monoclinic Ga2O3, C–Zr complex (C_O–Zr_Ga), charge -1, at a 6-fold site of Ga and a 4-fold site of O, C1 symmetry, local vibrational mode: the only one, mainly a stretch of Ga-C
functional: RPBE at r2SCAN's lattice
remark: its lab check passed, but had no case like this
harmonic wavenumber: 930 cm⁻¹

amorphous In-Ga oxide (In:Ga = 1:1), Ga atom (bonded to 4 O; 2.35 Å from the defect) at an O vacancy (charge +2; the missing O was bonded to 1 In and 2 Ga; nearest metals Ga at 2.3 Å, Ga at 2.3 Å, Ga at 2.6 Å, Ga at 2.8 Å and In at 3.1 Å)
functional: DFT (r2SCAN)
remark: such values missed their lab check; a learned potential made the glass
⁷¹Ga quadrupole coupling C_Q (eQV_zz/h): 13.3 MHz
quadrupolar asymmetry parameter ηQ: 0.64

amorphous Ga-Zn-O with Ga:Zn = 5:1, O atom (bonded to 3 Ga; 3.17 Å from the defect) at an O vacancy (charge 0; the missing O was bonded to 3 Ga; nearest metals Ga at 1.5 Å, Ga at 1.6 Å, Ga at 2.2 Å, Ga at 3.4 Å and Ga at 3.7 Å)
functional: LAK on r2SCAN geometries
remark: such values missed their lab check; a learned potential made the glass
¹⁷O quadrupole coupling constant (C_Q): 5.42 MHz

the gas-phase dissociative electron attachment e⁻ + Ru(C4H6)(CO) → Ru(C4H6)⁻ + CO, ligand: butadiene
functional: r2SCAN-D4//ωB97X-D3(BJ)
remark: not checked against measurements
0 K thermochemical threshold energy: 2.19 eV